Calculated properties

r²SCAN+rVV10 run on cubic Rb₂LiCmBr₆ in No. 225 finished: computed smallest direct gap = 3.70 eV
r²SCAN+rVV10 run on Na2TaNbTe4 in P-6m2 finished: computed smallest direct gap = 0.84 eV, computed band gap with SOC = 0.37 eV
r²SCAN+U+rVV10 run on trigonal SnCrTlCl₆ in No. 149 finished: computed smallest direct gap = 1.72 eV, computed band gap with SOC = 1.65 eV
hybrid DFT (HSE06) run on rhombohedral Co₃NiMgO₈ in No. 166 finished: computed smallest direct gap = 2.10 eV
r²SCAN+U run on trigonal WVAlO₆ in No. 163 finished: computed smallest direct gap = 1.40 eV, computed band gap with SOC = 1.35 eV
hybrid DFT (HSE06) run on monoclinic EuNaP₂O₇ in No. 14 finished: computed smallest direct gap = 3.00 eV
hybrid DFT (HSE06) run on orthorhombic BeZnTe₂ in No. 26 finished: computed smallest direct gap = 2.75 eV, computed band gap with SOC = 2.17 eV, computed smallest direct gap including spin–orbit coupling (SOC) = 2.46 eV
hybrid DFT (HSE06) run on Ba4CdRu3O12 in C2/m finished: computed smallest direct gap = 1.78 eV
hybrid DFT (HSE06) run on monoclinic Cm(OH)₂Br in No. 11 finished: computed smallest direct gap = 5.48 eV, computed band gap with SOC = 5.09 eV
hybrid DFT (HSE06) run on C20H32O6 in C2 finished: computed smallest direct gap = 5.59 eV, computed band gap with SOC = 5.52 eV
hybrid DFT (HSE06) run on triclinic C₁₄H₁₄Cl₂CuN₂O₂ in No. 2 finished: computed smallest direct gap = 3.32 eV
r²SCAN+rVV10 run on SrHgTc2O8 in P-3m1 finished: computed smallest direct gap = 1.94 eV, computed band gap with SOC = 1.94 eV